[r²SCAN] theta-aluminum oxide in C2/m, migration of the C_O–Vac_O pair, path: the lowest for long-range travel along one line, charge 0 (remark: depends on the cell's size; a rival form or path lies close; not checked against measurements): energy barrier to migration with the cell volume changed hydrostatically by -1.5% = 3.235 eV, energy barrier to migration with the cell volume changed hydrostatically by +1.5% = 3.289 eV, diffusion barrier at -2% equibiaxial strain in the (001) plane = 1.853 eV, diffusion barrier at +2% equibiaxial strain in the (001) plane = 4.555 eV, diffusion barrier under uniaxial [100] loading, strain -1% = 2.664 eV, diffusion barrier under uniaxial [100] loading, strain +1% = 3.861 eV
[r²SCAN] zinc blende gallium phosphide in F-43m, migration of the boron interstitial, path: the lowest for long-range travel, charge -1 (remark: a rival form or path lies close; not checked against measurements): energy barrier to migration with the cell volume changed hydrostatically by -1.5% = 0.914 eV, energy barrier to migration with the cell volume changed hydrostatically by +1.5% = 0.858 eV, migration energy at -2% biaxial strain in the (001) plane for the most favorable orientation = 0.934 eV, migration energy at +2% biaxial strain in the (001) plane for the most favorable orientation = 0.799 eV, minimum hopping barrier among orientations at ε = -1% under uniaxial stress σ ∥ [110] = 0.903 eV, minimum hopping barrier among orientations at ε = +1% under uniaxial stress σ ∥ [110] = 0.901 eV
[r²SCAN] rutile tin dioxide, migration of the cobalt interstitial, path: the lowest for long-range travel along one line, charge +3 (remark: a change of spin could lower the barrier; the supercell may bias an open shell's anisotropy; not checked against measurements): energy barrier to migration with the cell volume changed hydrostatically by -1.5% = 1.091 eV, energy barrier to migration with the cell volume changed hydrostatically by +1.5% = 0.938 eV, diffusion barrier at -2% equibiaxial strain in the (001) plane = 1.157 eV, diffusion barrier at +2% equibiaxial strain in the (001) plane = 0.865 eV, minimum hopping barrier among orientations at ε = -1% under uniaxial stress σ ∥ [100] = 1.105 eV, minimum hopping barrier among orientations at ε = +1% under uniaxial stress σ ∥ [100] = 1.076 eV
[r²SCAN] hexagonal germania, migration of the vanadium interstitial, path: the lowest for long-range travel along one line, charge +2 (remark: a rival form or path lies close; the supercell may bias an open shell's anisotropy; not checked against measurements): energy barrier to migration with the cell volume changed hydrostatically by -1.5% = 0.349 eV, energy barrier to migration with the cell volume changed hydrostatically by +1.5% = 0.367 eV, diffusion barrier at -2% equibiaxial strain in the (001) plane = 0.331 eV, diffusion barrier at +2% equibiaxial strain in the (001) plane = 0.362 eV, minimum hopping barrier among orientations at ε = -1% under uniaxial stress σ ∥ [100] = 0.354 eV, minimum hopping barrier among orientations at ε = +1% under uniaxial stress σ ∥ [100] = 0.345 eV